Computed values

Crystal	Case	Theory	Remark	Result
Al diffusion along the coincidence interface of Cu(111) with Al-terminated wurtzite AlN(0001)	matched at 13:9 surface cells, rotated by 13.9°, AlN strained by -2.2% and -2.2%	DFT (r2SCAN)	this method missed its lab check; an idealized interface	energy of the segregated solute minus that at its most stable site in bulk Cu 0.01 eV
MoOF4(ads) → MoF4(ads) + O(ads) on Mo(110) at a C2H5 precoverage of 3.6 nm⁻²	slab area 1.12 × 10⁻¹⁴ cm² per cell	harmonic transition-state theory on RPBE//rev-vdW-DF2	the layer rearranges into a higher form than its reference, and a lower one may exist; it may split as it lands; may be too fast, as any rise to the separated fragments isn't counted	log₁₀ of the forward rate constant kf (s⁻¹) at 200 °C 11.5; log₁₀ of the forward rate constant kf (s⁻¹) at 300 °C 11.8; log₁₀ of the forward rate constant kf (s⁻¹) at 400 °C 11.9